Task: estimate the r2SCAN+rVV10 result for rhombohedral ZnSi₂S [R3m, rhombohedral].
Answer: K0 84 GPa

Task: estimate the r2SCAN+rVV10 result for tetragonal La₃Bi₂Te₃ [I4/mmm, tetragonal].
Answer: K0 50 GPa